First-principles data

HSE06 hybrid DFT gives pyrochlore Hf2Ce2O7 a calculated lowest direct bandgap of 3.80 eV.
r2SCAN meta-GGA gives Sc3RuGaAl2Ge2 (Amm2) an elastic constant C44 of 72.2 GPa, an elastic constant C55 of 94.2 GPa and an elastic constant C66 of 93.3 GPa.
r2SCAN meta-GGA predicts that PtAgRbF6 (P312, trigonal) has an average volume per atom of 19 Å^3/atom.
r²SCAN+rVV10 gives SiHTe (C2/m, monoclinic) a calculated direct gap Eg,dir with spin-orbit coupling included of 2.08 eV.
r2SCAN meta-GGA gives AlBeNa4Si4O12Cl (I-4, tetragonal) an electron DOS mass mde of 0.51 m0, an effective density of states at the conduction band edge at 300 K of 9.2e+18 per cm³, an energy of the next conduction band above the lowest one of 3.27 eV, a hole effective mass mp* of 21 m0, a valence-band density-of-states effective mass of 17 m0 and a valence band effective density of states Nv at 300 K of 1.8e+21 per cm³.
r²SCAN+rVV10 predicts that Zn2SrSb2 (Amm2, orthorhombic) has a Drude plasma energy ħΩ_p of 0.99 eV, an RMS Fermi velocity of 3.44 ×10⁵ m/s, a λ × ρ0 of 204 ×10⁻¹⁶ Ω m², an ωp,min of 0.40 eV, a plasma frequency along the direction where it is highest of 1.27 eV and a ρλ product along the best axis of 121 ×10⁻¹⁶ Ω m².
r2SCAN meta-GGA gives MgAu2In (Pm) a DOS at the Fermi level of 0.32 per eV per atom.
r2SCAN meta-GGA gives AuAg3La4 (P4/mmm, tetragonal) a first-neighbor distance r(La–Au) of 3.25 Å and a first-neighbor distance r(La–Ag) of 3.28 Å.
r²SCAN+rVV10 predicts that CdIBr (P3m1, trigonal) has a distance to the convex hull of 16 meV atom⁻¹, an E_coh of 2.28 eV/atom, a ρ of 5.47 g/cm3 and a spin-orbit-corrected formation energy per atom of -0.854 eV/atom.
r²SCAN+rVV10 predicts that BiLa4As2Se (P2/m, monoclinic) (remark: metallic, and in good metals electrons carry most of the heat) has a Pugh ratio (K/G) of 1.71, a longitudinal sound velocity vL of 4.22 km/s, a shear-wave speed cs of 2.42 km/s, a mean acoustic wave velocity of 2.69 km/s, a θ_Debye of 255 K and a minimal lattice thermal conductivity (k_min) of 0.51 W/(m K).
r2SCAN meta-GGA predicts that CdPd2Yb2 (P4/mbm, tetragonal) has an ytterbium 5d density of states at the Fermi energy per eV per ytterbium atom of 0.42, an ytterbium 4f density of states at the Fermi energy per eV per ytterbium atom of 1.60, a palladium 4d density of states at the Fermi energy per eV per palladium atom of 0.16 and a cadmium 4d density of states at the Fermi energy per eV per cadmium atom of 0.011.
r²SCAN+rVV10 shifted to the HSE06 gap predicts that C12H12N2O2S (P-1, triclinic) has an index of refraction at 589 nm along a principal axis tilted 22° from a of 1.58, a RI (λ = 589 nm, close to the ac-plane normal) of 2.10 and a refractive index at 22° from [001] at a wavelength of 589 nm of 2.31.